DFT results

r2SCAN predicts that an O atom (bonded to 4 Zn; 4.00 Å from the defect) at interstitial H (charge -1; as a hydroxyl; nearest metals Zn at 2.2 Å, Zn at 2.4 Å, Zn at 2.4 Å, Zn at 2.4 Å and Zn at 2.7 Å) in a-GaZnO (Ga:Zn = 1:2) (remark: not checked against measurements; a learned potential made the glass; metals trap two of the electrons, and in HSE06 such forms are almost never as stable as charge +1; includes a lasting rearrangement of the glass; without the cell's charged background, about 0.2 eV higher per unit of positive charge; with the core hole its sign may differ) has an initial-state O 1s core-level binding energy shift relative to the O average in the defect-free film of -0.29 eV and an O 1s binding energy shift without final-state effects, relative to the same atom in the absence of the defect of -0.08 eV.

HSE06 predicts that near-interfacial arsenic vacancy in the Al2O3/In0.5Ga0.5As(110) system (5.0 Å into the In0.5Ga0.5As from interface 1, the upper (110) face of In0.5Ga0.5As against Al2O3, site bonded to 2 Ga + 2 In) (remark: one site in one model; one charge is only metastable; includes a wider rearrangement of the stack; this method missed its lab check) has a thermodynamic charge-state transition energy (+1/0) from the valence band top of In0.5Ga0.5As of 0.73 eV, a conduction band minimum of In0.5Ga0.5As minus the (+1/0) charge transition level of -0.21 eV, a (+1/0) charge transition level above the a-Al2O3 VBM of 4.78 eV and a separation between the amorphous Al2O3 conduction-band edge and the +1/0 trap level, EC − Et of 0.66 eV.

LAK on r²SCAN+rVV10 geometries predicts that 2H-WSe2 (space group P63/mmc) with Re replacing 2% of the W atoms (3.2×10²⁰ cm⁻³) (bulk, supercell with neutral dopants, fixed undoped r2SCAN+rVV10 lattice, Wyckoff site symmetry mm2, spin-orbit coupling omitted) (remark: not checked against measurements; another form is close in energy, and other methods may prefer it) has a majority-spin energy shift due to doping of the lowest-lying state of the split conduction band bottom of -0.527 eV, a spectral weight of the lowest majority-spin level of the split conduction band minimum of 8 %, a doping-induced conduction band edge shift ΔEc for the second split level from the bottom (majority spin) of 0.008 eV, a spectral weight of level 2 (second-lowest in energy) of the split conduction band edge, majority spin of 69 %, a third-lowest conduction band edge sublevel shift on doping (majority spin) of 0.067 eV and a w3 of the split conduction band minimum (majority spin) of 18 %.

DD-r²SCAN gives the Te_O defect in bixbyite In2O3 (Ia-3) (net magnetization 0 μB (q = +4), 1 μB (q = +3)) (remark: it has rearranged away from the named sites; one charge is never the lowest (negative U); the host also self-traps holes; from an extrapolated curve; such barriers missed their lab check, and real ones can be far lower) a non-radiative hole-capture barrier by Marcus theory, starting from charge state +3 of 0.28 eV.

HISS + transition-state theory with a kT/h prefactor gives near-interfacial oxygen vacancy in the HfO2/Si(001) system (1.0 Å into the amorphous HfO2 from interface 2, the lower (001) face of Si against HfO2, total charge +1, reaction: H in the O vacancy → the vacancy + H on a nearby anion) (remark: one path at one site in one model; not checked against measurements) a log10 kf (kf in s⁻¹, ZPE-corrected) at 125 °C of -7.8, a log10 kf (kf in s⁻¹, ZPE-corrected) at 400 °C of 0.9, a log10 of the backward rate constant in s⁻¹, including ZPE correction, at 125 °C of 3.9 and a log10 of the backward rate constant in s⁻¹, including ZPE correction, at 400 °C of 7.8.

PBEsol gives the amorphous phase of Ru48Ta12N40 (amorphized by a melt-quench cycle) (remark: some light atoms bonded to each other; a learned potential made the glass) a N(EF) of 0.61 states/(eV atom).

r²SCAN+rVV10 predicts that the anatase polymorph of TiO2 with substitution of 1 Ti by Lu and 1 O by F in every 16 formula units (lowest-energy ordering sampled, stress-free Pm structure) (remark: not checked against measurements; 4f levels left out) has a VBM O fraction of 0.96 and a Ti contribution to the conduction band minimum of 0.97.

rev-vdW-DF2 predicts that the elementary step SiH3CH3* → SiH2CH3* + H* on the Si termination of Mo3Si(110) at 17.7 nm⁻² F precoverage (A = 1.35 nm²) (remark: this method missed its lab check on clean surfaces' barriers; the surface itself rearranges; the layer rearranges into a higher form than its reference, and a lower one may exist; it binds differently on the clean surface) has a transition-state energy relative to that on the clean surface, both referenced to the gas phase of 3.61 eV.